DFT results

(101)-oriented NaO₂Tl surface [I4₁/amd, #141], 8.5-Å-thick slab; DFT-HSE06; electron affinity 3.15 eV
Ag₈ScZn₂ [C2/m, #12]; optPBE-vdW; density of states within about 0.4 eV of the Fermi level 0.314 states/eV per atom
Cu₂LiS₄Sb [Pc, #7]; DFT-PBEsol; volume 19.7 Å³ per atom
C₂Co₄FeRuSc₂ [I4/mmm, #139]; DFT-PBEsol; net moment 0.19 μB per atom
WIr8 [I4/mmm], Ag substituting for Ir (next to 11 Ir and 1 W), 1 in 24; vdW-DF2; density of states within about 0.4 eV of the Fermi level 0.963 states/eV per atom
HfO₁₂Sn₃Zn₄ [P1̄, #2]; LAK; computed band gap 2.81 eV
(001)-oriented Ga₂NiSc surface [Cmcm, #63], 12.8-Å-thick slab; vdW-DF2; work function 4.29 eV
InIr₂W [P4/mmm, #123]; r2SCAN+SOC; density of states within about 0.2 eV of the Fermi level 0.448 states/eV per atom; mean Fermi velocity 6.590 10⁵ m/s
BaCoO3 [R-3m]; PBEsol+DMFT; largest lasting moment of a d shell in the paramagnet 0.997 μB; largest instantaneous moment of a d shell 1.627 μB
monoclinic Ba₂BiO₆Ta, Ge replacing Ta, 1-in-4 replacement; DFT-HSE06 (remark: doubtful); net spin moment of the cell 1 μB
AgCuMn₂Se₈Sn₂Zn₂ [C2, #5]; DFT-PBEsol; density 5.360 g/cm³; mean distance to the nearest neighbour 2.474 Å; lattice constant a 8.225 Å; lattice constant b 11.73 Å; lattice constant c 8.230 Å; β of the conventional cell 90.08 °
PtSe₄Te [P1̄, #2], nanosheet, 1-layer; HSEsol; ionization potential 5.66 eV
15R-SZn; HISS; computed widest gap near the Fermi level 4.012 eV; computed gap between filled and empty levels 4.012 eV [observed: SZn (phase not stated): band gap 3.6 eV (300 K)]
Hf₂Se₈TiZr [P2, #3], nanosheet, 1-layer; DFT (LDA) (remark: doubtful: it includes the strain energy of another functional's geometry); energy of formation -1.26 eV per atom
Al₆CuPt [Pmmm, #47], neutral missing Al atom (site 2 of 3), 32-atom simulation cell, with respect to the elemental phases; SevenNet-0 (machine-learned potential); defect formation energy 0.69 eV
CuS₈Sc₄Y [R3m, #160], Br replacing S (next to 1 Cu and 3 Sc), 1-in-16 replacement; DFT-r2SCAN; substitution energy 0.47 eV
(100)-oriented Co₄Pd₃ surface [Immm, #71], 5.2-Å-thick slab; DFT-PBEsol; work function 4.66 eV
(010)-oriented Ge₂Si₂Ti₅W surface [Cmmm, #65], 6.5-Å-thick slab; HISS; work function 3.96 eV
Ce₂Cu₂O₂STe [Imma, #74]; DFT-PBEsol; largest spin moment on one atom 0.900 μB; energy of mixing from CeCuOTe and CeCuOS in the P4/nmm structure 23.14 meV/atom
Mn2CoBi3S6 [C2/m]; DFT-r2SCAN (remark: doubtful); shear modulus (Hill average) 17.97 GPa; Young's modulus (Hill average) 49.84 GPa; highest zone-centre vibration of the computed cell 325.4 cm⁻¹; energy of mixing from MnBiS2 and CoBiS2 in the R-3m structure 17.99 meV/atom; Poisson's ratio (Hill average) 0.386; longitudinal speed of sound in a polycrystal 3.906 km/s
GeIrPtSi₃ [Cm, #8]; DFT-r2SCAN; volume 16.1 Å³ per atom
Al₄La₂SiSn₃ [Amm2, #38]; HSE12s+SOC; volume 23.6 Å³ per atom
Ge₃MoNi₂ [Pmc2₁, #26]; BEEF-vdW (remark: doubtful: it includes the strain energy of another functional's geometry); energy of formation -0.20 eV per atom
orthorhombic LaInO3 [Pnma]; GAM; computed widest gap near the Fermi level 2.886 eV; computed gap between filled and empty levels 2.886 eV